First-principles data

When a C atom (bonded to 3 H and Si; one of 2 alike) of intact adsorbed SiMe2(NMe2)2 on bare Si0.5Ge0.5(100), with buckled dimers (p(2×2)) (coverage 0.82 per nm²) is calculated with PBEsol ΔSCF on r²SCAN+rVV10 geometries (remark: its lab check passed, but had no case like this; one random arrangement of the alloy; at best metastable, as a reacted form is lower), the C 1s core ionization energy (relative to the vacuum level of the surface with no adsorbate, calibrated using one experimental peak) is 289.42 eV.

We ran LAK with a full core hole on r²SCAN geometries on an O atom (neighbours Ga at 1.81 Å (which has 4 O), Ga at 1.83 Å (4 O), Zn at 2.04 Å (5 O)) in amorphous Ga-Zn-O with Ga:Zn = 2:1 (defect-free, quenched sample 7, 1 eV broadening, energy scale calibrated to ZnO's measured peak) (remark: such values missed their lab check; a learned potential made the glass) and found that its O K-edge absorption onset at a cross section of 0.25 Mb is 532.35 eV, its spectral centroid Ec of the oxygen K-edge absorption in the range 528 to 548 eV is 538.50 eV, its photon energy of the 1st of 3 absorption maxima at the oxygen K edge is 534.6 eV, its O K-edge XAS peak position (peak 2 of 3) is 536.2 eV and its energy of the 3rd of 3 peaks in the O K-edge XAS spectrum is 544.6 eV.

We ran HSE06 on C on Al's site next to Y on Al's site in α-Al2O3 (R-3c) (charge +2, spin 1/2, about C1 symmetry, nucleus: Al with 5 O at 1.80 to 1.95 Å, 1.85 Å from the atom with the most spin) (remark: the isotropic part lacks core polarization) and found that its a_iso(²⁷Al) is -16.9 MHz and its axial part b of the aluminum-27 hyperfine interaction (A∥ = A_iso + 2b) is 0.92 MHz.

We ran r2SCAN on InAlP2 (P-4m2) with Mg on 6.25% of the Al sites (6.8×10²⁰ cm⁻³) (ordered alloy, periodic array of neutral dopants, at the undoped r2SCAN lattice, no spin-orbit coupling) (remark: not checked against measurements) and found that its VBM position above EF in the charged, jellium-compensated undoped cell with the same hole count is 0.211 eV.

When the reaction Al(C2H5)3* → Al(C2H5)2* + C2H5* on Al/Ni-terminated NiAl(110) precovered with 2.4 dmap per nm² (1.64 nm² cell, dmap: 1-dimethylamino-2-propoxide) is calculated with harmonic transition-state theory on rev-vdW-DF2 (remark: this method missed its lab check on clean surfaces' barriers; the layer has a lower arrangement that the search missed; the saddle has no imaginary mode on a rigid slab; any barrier to entering the layer is left out; may be too fast, as any rise to the separated fragments isn't counted), the log₁₀ of the reaction probability per gas-surface collision at 300 °C, without blocking by the layer is -10.5.

We ran HSE06 on a complex of a titanium substitutional on hafnium and an oxygen interstitial (Ti_Hf–O_i) in HfO2 (Pca2_1) (charge -1, spin 1/2, about C1 symmetry, nucleus: O with 1 Ti at 1.92 Å, 1 O at 2.02 Å and 2 Hf at 2.08 to 2.39 Å, part of the defect, 2.02 Å from the atom with the most spin) (remark: this charge is never the stable one; the electron may be partly the host's own) and found that its principal component of A(¹⁷O) with the smallest absolute value is -18.4 MHz, its ¹⁷O HFC principal value Aii (second largest in magnitude) is -19.5 MHz, its principal component of A(¹⁷O) with the largest absolute value is -206 MHz and its core spin-polarisation contribution to A_iso(¹⁷O) is 54.4 MHz.

When the product adduct in the gas-phase ligand-exchange reaction of RuOF4 with GeH4 to give RuH(O)F3 and GeH3F (singlet) is calculated with PW6B95-D3(BJ)//ωB97X-D3(BJ) (ωB97X-V for some structures) (remark: not checked against measurements), the relative enthalpy ΔH at 298 K (isolated reactants taken as zero) is -128.3 kJ mol⁻¹.

When a surface O atom (bonded to H and 2 Zn; donating an H bond to O; 0.2 Å above the adsorbate-free surface's top heavy atom; one of 2 alike) beside the adsorbed product of the step O-InMe(dmp)* + H2O → O-In(OH)(dmp)* + CH4 (earlier: InMe2(dmp) binds at O-H and loses Me as CH4; dmp = 3-dimethylaminopropyl) on ZnO(0001) (wurtzite, hydroxylated, 5.6 bridging OH/nm²) (coverage 0.92 per nm²) is calculated with PBEsol ΔSCF on r²SCAN+rVV10 geometries (remark: its lab check passed, but had no case like this; the slab has an unscreened polarization field; the slab's own field lowers the top's lines by roughly 0.2 eV against the substrate's; the product may have lower forms), the O 1s core ionization energy (relative to the vacuum level of the surface with no adsorbate, calibrated using one experimental peak) is 534.11 eV and the O 1s binding energy shift relative to the substrate peak is 0.58 eV.

We ran r²SCAN+rVV10 on Sc/Mo co-doped tetragonal Hf0.5Zr0.5O2 (P42/nmc) with 12.5% Sc and 6.25% Mo on the cation sites (stress-free, one quasi-random Hf13Zr13Sc4Mo2O64 cell) (remark: this method missed its lab check) and found that its energy above the polar orthorhombic phase (Pca2_1) is 12.6 meV per formula unit.

We ran LAK ΔSCF on r²SCAN geometries on an O atom (neighbours Ga at 1.93 Å (which has 4 O), Zn at 1.93 Å (4 O), In at 2.10 Å (5 O), Zn at 2.34 Å (5 O); H at 2.04 Å; 1.78 Å from the defect) at an O vacancy with one H 3.7 Å away (charge -1; as H on metal; the missing O was bonded to 1 In, 1 Ga and 2 Zn; the metals nearest to the vacant site are Ga at 1.2 Å, Ga at 1.7 Å, Ga at 2.8 Å, Zn at 3.0 Å and In at 3.3 Å) in amorphous InGaZnO4 (cooled at 3 K/ps) (remark: not checked against measurements; a learned potential made the glass; it may ionize in a larger cell; metals trap two of the electrons, and in HSE06 such forms are almost never as stable as charge +1; without the cell's charged background, about 0.2 eV higher per unit of positive charge) and found that its XPS chemical shift ΔEb of the O 1s level relative to its mean in the defect-free film is -0.80 eV.

We ran optB88-vdW//rev-vdW-DF2 on the reaction Ru(dmbd)(CO)3* + O* → Ru(CO)3* + CH3C(CH2)C(CH3)CH2O* on Ru(10-15) (dmbd: 2,3-dimethylbutadiene) (remark: this method puts whole depositions too far uphill) and found that its reaction energy with each species adsorbed separately is 0.23 eV.

We ran PBEsol on an ordered alloy with Be on 1 of 16 Ge sites in Ge (Fd-3m) (neutral Ge15Be cell of symmetry F-43m) and found that its mean lattice parameter ⟨a⟩ (host-cell basis) is 5.610 angstrom.

When ZrN (Fm-3m) (in shear on (001) along [100], other stresses relaxed) is calculated with r2SCAN, the deformation energy (1.4% strain in shear) is 0.9 meV atom⁻¹, the deformation energy (3.5% strain in shear) is 5.8 meV atom⁻¹, the deformation energy (7% strain in shear) is 23.4 meV atom⁻¹, the deformation energy (10.5% strain in shear) is 53.3 meV atom⁻¹, the deformation energy (14% strain in shear) is 95.8 meV atom⁻¹ and the deformation energy (17.5% strain in shear) is 150.7 meV atom⁻¹.

We ran PBEsol in Quantum ESPRESSO on r²SCAN+rVV10 geometries on an MFM capacitor of tetragonal (P4mm) BaTiO3 (001) with its Ru-terminated RuAl(001) top and bottom electrodes shorted (17 cation planes thick, ending in TiO2, CsCl-type RuAl strained to fit the film, abrupt single-domain model) (remark: the same calculation in HSE06 missed its lab check; the electrode is strained by up to 5.9%; carriers spilled into the film in r2SCAN+rVV10, so barriers and fields reflect a pinned band edge, not the interface) and found that its electron SBH at the interface on the tail side of the polarization vector is 0.45 eV, its Schottky barrier for electrons ΦBn (P toward the contact) is -0.17 eV, its hole Schottky barrier height with polarization pointing away from the interface is 1.36 eV and its hole injection barrier at the electrode to which the polarization points is 1.98 eV.

When an O atom (bonded to 1 Ga and 3 Zn at 1.82 to 2.12 Å) in amorphous Ga-Zn oxide (Ga:Zn = 1:5) (defect-free, quenched sample 5) is calculated with LAK on r²SCAN geometries (remark: such values missed their lab check; a learned potential made the glass), the electric quadrupole coupling constant C_Q of the O-17 nucleus is -3.47 MHz.

When a complex of a germanium substitutional on lanthanum and a nitrogen substitutional on oxygen (Ge_La–N_O) in hexagonal La2O3 (charge +1, spin 1/2, on the O site with 4 La at a mean 2.39 Å, about C1 symmetry, nucleus: O with 5 La at 2.41 to 2.90 Å and 1 N at 2.75 Å, 2.75 Å from the atom with the most spin) is calculated with PBEsol on HSE06 geometries (remark: this charge is never the stable one), the Fermi contact hyperfine coupling a_iso of ¹⁷O is -20.0 MHz, the ¹⁷O anisotropic hfi parameter (A∥ − a)/2 is -27.0 MHz, the ¹⁷O NQCC is 1.17 MHz and the net spin within the atom's Voronoi cell is 0.178 electrons.

When the reaction MoO2(acac)2* → MoO2(CH3C(O)CHC(CH2)O)(acac)* + H* on Mo(321) precovered with 7.8 H per nm² (1.67 nm² cell, acac: acetylacetonate) is calculated with rev-vdW-DF2 (remark: this method missed its lab check on clean surfaces' barriers; the barrier may be far too high, as the path may not begin at the reactant's lowest pose; further bonds break past the saddle), the forward barrier Ea,fwd, referenced to the adsorbed reactant is 0.88 eV and the energy of the activated complex relative to the reactant in the gas phase is -5.52 eV.

When a short-circuited Ru(0001)/ZrO2(111)/Ru(0001) capacitor with a polar Pca2_1 film (6 cation planes thick, hcp Ru strained to fit the film, abrupt single-domain model, polarization counted from cubic fluorite, with 1/2 N added for each outermost cation at its top interface, polarized toward the top interface) is calculated with PBEsol on r²SCAN+rVV10 geometries (remark: not checked against measurements; includes any change in the interface's reconstruction), the energy relative to the stoichiometric interface (N2 reference at 0 K, uncorrected) is -1.12 eV per N added.

When the gas-phase dissociative ionization e⁻ + SnF(hmds) → Sn(hmds)⁺ + F + 2 e⁻ (hmds: bis(trimethylsilyl)amido) is calculated with ωB97M-V//ωB97X-D3(BJ) (remark: not checked against measurements), the thermochemical onset at 0 K is 11.00 eV.

When an O atom (neighbours Zn at 2.03 Å (which has 4 O), In at 2.15 Å (5 O), In at 2.28 Å (5 O), In at 2.32 Å (5 O); 2.6 Å from the defect) at an O vacancy (charge +2; the missing O was bonded to 4 In and 1 Zn; nearest metals Zn at 2.2 Å, In at 2.5 Å, In at 2.6 Å, In at 2.7 Å and In at 2.8 Å) in amorphous In-Zn-O with In:Zn = 5:1 is calculated with r²SCAN with half a core hole (remark: such values missed their lab check; a learned potential made the glass), the O K-edge onset energy relative to that of the same atom in the defect-free cell is -0.19 eV and the defect-induced shift of the same atom's O K-edge absorption centroid is -0.02 eV.

When the etch step (*O)SiF3 + HCOOH(g) → *OH + SiF3(OCHO)(g) (HCOOH breaking the last Si-O back bond; once the site has reacted with 2 HF) on hydroxylated (101) face of α-cristobalite (SiO2) bearing 4.9 Q³ silanols per nm² (1.63 nm² cell) is calculated with RPBE//r²SCAN+rVV10 (remark: r2SCAN+rVV10 missed its lab check on barriers; a higher saddle may lie on the way; the saddle covers only a later part of the step; the saddle may be that of another motion), the reaction barrier measured from the adsorbed initial state is 1.42 eV, the TS energy relative to isolated reactants is 1.32 eV and the effective barrier (largest energy rise from an earlier to a later state along the pathway, including desorption) is 1.42 eV.

When a HfSSe/HfS2 van der Waals bilayer in AbC AbC stacking, upper HfSSe layer with S facing HfS2, Se facing vacuum and Hf in between (sites lettered from the bottom, anions in capitals, strained to a common lattice) is calculated with optB86b-vdW (remark: not checked against measurements), the electrostatic potential step Δφ across the slab (vacuum above minus below) is 6.8 mV, the interlayer shear mode (SM) frequency for rigid layers is 16.1 cm⁻¹ and the out-of-plane rigid-layer mode frequency is 31.2 cm⁻¹.

When a phosphorus substitutional on magnesium (P_Mg) in ordered Mg0.25Zn0.75Se (P-43m) (an ordered alloy) is calculated with DD-RSH-CAM, the nearest-neighbour P–Se distance, charge state +3 is 2.24 angstrom, the Δr(P) from the lattice site, q = +3 is 0.06 angstrom, the nearest-neighbour P–Se distance, charge state +2 is 2.36 angstrom, the Δr(P) from the lattice site, q = +2 is 0.02 angstrom, the nearest-neighbour P–Se distance, charge state +1 is 2.49 angstrom and the Δr(P) from the lattice site, q = +1 is 0.01 angstrom.

We ran r2SCAN on Cd-doped AlSb (F-43m, 6.25% of Al sites substituted, 1.1×10²¹ cm⁻³) (periodic array of neutral dopants, at the undoped r2SCAN+rVV10 lattice, no spin-orbit coupling) (remark: the same calculation in HSE06 missed its lab check) and found that its optical (conductivity) effective mass of holes is 0.452 m_e and its bare plasma energy is 1.81 eV.

When the oxidation of the Si–H bond in the silicon cluster model Si(SiH3)2(OH)–H by aqueous H2SO5 (3 further explicit waters, etchant at 1 mol/L, its parts already together, an alternative to the lowest path found, one-step oxidation) is calculated with LC-ωPBE-D3(BJ)/SMD//B3LYP-D4 (remark: this method missed its lab check), the Δ‡G at 25 °C (greatest increase from the reactants or any preceding local minimum) is 141.5 kJ mol⁻¹.

We ran RPBE//rev-vdW-DF2 on the reaction NiCp(NO)(g) + 23/4 O2(g) → Ni(s) + 5 CO2(g) + 1/2 N2(g) + 5/2 H2O(g) (remark: this method missed its lab check, putting depositions too far uphill) and found that its ZPE-uncorrected reaction energy (electronic energies only) is -25.85 eV, its reaction free energy ΔG(T = 200 °C, pi = 1 bar for each gas) is -26.38 eV, its reaction free energy ΔG(T = 300 °C, pi = 1 bar for each gas) is -26.53 eV and its reaction free energy ΔG(T = 400 °C, pi = 1 bar for each gas) is -26.68 eV.

We ran TASK on r²SCAN geometries on Al-doped Zn2SnO4 (P4122), 6.25% Al_Zn, 1.5×10²¹ cm⁻³ (periodic array of neutral dopants, site beside 6 O, at the undoped r2SCAN lattice, site symmetry 2, no spin-orbit coupling) (remark: not checked against measurements) and found that its calculated band gap Eg of the undoped host is 2.892 eV.

When gaseous Y(NH2)(NMe2)2 (name: amidobis(dimethylamido)yttrium) is calculated with r²SCAN-D4//ωB97X-D3(BJ) (remark: not checked against measurements), the IE_v is 6.74 eV, the adiabatic IP is 6.65 eV, the adiabatic EA is 0.45 eV and the first VDE of the corresponding monoanion is 0.65 eV.

We ran r2SCAN on a rhodium substitutional on hafnium (Rh_Hf) in ordered Hf0.5Zr0.5O2 (Pc) (net spin 1 μB at charge -4 and 0 μB at charge -5, in a metastable form at charge -4) (remark: it has rearranged away from the named sites; one charge is never the lowest (negative U); the host also self-traps holes; such energies were too low in their lab check) and found that its classical (Franck-Condon) emission energy for radiative hole capture at charge -5 is 2.64 eV.

When SiHI2* on Si/Ti-terminated Ti5Si3(0001) is calculated with rev-vdW-DF2 (remark: the program warned about an electronic state; some starts fell apart, so it may be short-lived), the Bader charge on the adsorbate (net) is -0.84 e, the change in work function due to adsorption of one adsorbate per 1.44 nm² is -0.03 eV and the highest unscaled harmonic adsorbate frequency ω_max is 1748 cm⁻¹.

When a Ga vacancy with added 2 H near the interface of Si3N4 on the polar faces of Al0.25Ga0.75N (3.2 Å into the Al0.25Ga0.75N from interface 1, the metal face, (0001), of Al0.25Ga0.75N against Si3N4) is calculated with HSE06 (remark: one site in one model; the defect moves or rebonds away from this site; includes a wider rearrangement of the stack; not checked against measurements), the passivation energy gain relative to 2 free H atoms (positive = bound), for charge +2 both with and without the added atoms is 8.65 eV.

When Zr(N(CH3)2)3Cp adsorbed on Al-terminated D023-ZrAl3(110) is calculated with optB88-vdW//rev-vdW-DF2 (remark: the same calculation in rev-vdW-DF2 missed its lab check), the formation energy E_f with respect to Zr(N(CH3)2)3Cp(g) is -1.74 eV and the E_f (vs. Zr(s), CH4(g), NH3(g), H2(g)) is 7.07 eV.